Calculations on WTe2 (tungsten telluride) (P-6m2) (T = 300 K) with r2SCAN+rVV10 yield a Λ_median of heat-carrying phonons of 150 nm, a v_median of heat-carrying phonons of 2.2 km/s and a median τ of heat-carrying phonons of 60 ps.

With DFT (r2SCAN), we obtain for FeMnOTe (P21/m) (T = 300 K) a Λ_median of heat-carrying phonons of 19 nm, a v_median of heat-carrying phonons of 1.8 km/s and a median τ of heat-carrying phonons of 12 ps.